Q: What does r2SCAN+rVV10 give for Ba$_2$ZnSe$_3$ (space group Pnma, no. 62)?
A: The calculated energy band gap is 2.12 eV.